TiN(100) + 11.2 F/nm² (adsorbed on the bare surface), reaction F(g) → F(surface), simulation cell with a 0.71 nm² cross-section parallel to the surface
functional: RPBE//r2SCAN+rVV10
remark: not checked against measurements; the slab may be too thin
mean differential reaction energy over the range from zero to this coverage: -4.72 eV

self-trapped hole center in the peroxide configuration (q = +2) in amorphous In-Ga-Zn oxide (2:1:2 cation ratio), on atoms within a few Å of an O site at the VBM, initially bonded to In (2.02 Å), In (2.08 Å) and Zn (2.14 Å)
functional: DFT-HSE06
remark: a learned potential made the glass; not checked against measurements, and a related check on crystals missed; a single hole may be bound too weakly; one site in one model; includes a lasting rearrangement of the glass
defect correlation energy U_eff: -0.85 eV

gaseous Ru(cyclo[CH2CHCHCHCHCH])(PhEt), PhEt: ethylbenzene
functional: ωB97M-V//ωB97X-D3(BJ)
multiplicity of the most stable spin state: 2

the reaction AlF2I* → AlFI* + F* on Al/Rh-terminated RhAl(110)
functional: RPBE//rev-vdW-DF2
remark: a pose with a barely broken bond is lower
intrinsic activation energy of the surface step, from the adsorbed reactant: 0.57 eV

N on O's site in amorphous In-Ga oxide (In:Ga = 3:1), at an O site originally bonded to Ga at 2.01 Å, In at 2.07 Å, In at 2.08 Å, In at 2.28 Å
functional: DFT-r2SCAN
remark: a learned potential made the glass; not checked against measurements, and a related check on crystals missed; one site in one model
(+1/−1) transition level above the valence band: 0.81 eV

Tc–Sn pair (neutral atoms, isolated), lowest state found, a positive value means Sn is the positive end of the dipole
functional: scalar-relativistic r2SCAN
electric dipole moment μ(r = 2.4 Å): -1.86 D

interstitial O₂ molecule in amorphous In-Ga-Zn oxide (In:Ga:Zn = 1:3:2), charge -1, as a superoxide ion, with O bonded to In at 2.21 Å, Zn at 2.45 Å, and O bonded to Zn at 2.19 Å
functional: DFT-r2SCAN
remark: a learned potential made the glass
O–O bond distance: 1.322 Å
highest local vibrational mode frequency of the defect (harmonic, frozen host): 1181 cm-1
average Bader effective charge of the O in question: -0.40 e

Si₂₇C₁₈O₄₅H₅₄ model of organosilicate glass (SiCOH) with a methyl-to-silicon ratio of 2:3, one H2O molecule, at the minimum-energy site of one simulation cell, centre 2.23 Å from the closest atom of the guest-free glass, closest contact H···O = 1.88 Å
functional: r2SCAN on r2SCAN+rVV10 geometries
remark: not checked against measurements; the glass is a bond-switching model
ΔE_sol (free gas → dissolved state, negative if exothermic): -0.33 eV

amorphous indium gallium zinc oxide with an atomic ratio of In:Ga:Zn = 4:2:3, mean spectrum of 8 random O atoms, pristine structure from quench run 4, 1 eV line broadening, absolute energy scale set by the measured peak of ZnO
functional: LAK with a full core hole on r2SCAN geometries
remark: not checked against measurements; a learned potential made the glass
absorption cross-section at the only O K-edge peak: 0.82 Mb

Cl at the Σ3 (112) symmetric tilt boundary with a [11̄0] tilt axis in fcc rhodium, substitutional (Rh replaced), solute loading 5.65 atoms per nm²
functional: r2SCAN + Landauer transport
remark: this method missed its lab check on pure metals' clean boundaries; may not be converged
added area-specific resistance vs. the undoped boundary: 0.243 fΩ m²
specific resistance: 0.610 fΩ m²
1 − T̄ (T̄ = mean electron transmission probability): 58.6 %
area-normalized Landauer conductance: 0.9597 ×10¹⁵ S/m²

a free-standing (111) film of 5 cation layers cut from polar orthorhombic (Pca21) HfO2, polar axis c, with 1 × (O replaced by N on the positive face and H⁺ added on the negative face) per 45 Å² cell
functional: r2SCAN+rVV10
remark: not checked against measurements; sensitive to the arrangement of H; the k-mesh can miss a band edge
ionization energy (IE) of the surface toward which the polarization points: 6.58 eV
ionization energy of the negative polar surface: 6.21 eV
electron affinity χ of the positively poled surface: 2.16 eV
electron affinity χ of the negatively poled surface: 1.78 eV
calculated bandgap energy (counting any surface states): 4.43 eV

S interstitial embedded within the layer of free-standing monolayer GaS
functional: r2SCAN+rVV10
remark: one charge is never the lowest in HSE06 (negative U); such values missed their lab check
(+2/+1) double donor level above the valence band: -0.56 eV
(+2/+1) double donor level below the conduction band: 3.36 eV
vacuum-referenced (+2/+1) charge transition level: -7.05 eV
(+1/0) donor level above the valence band: -0.25 eV
donor ionization energy (+1/0): 3.06 eV
vacuum-referenced (+1/0) charge transition level: -6.75 eV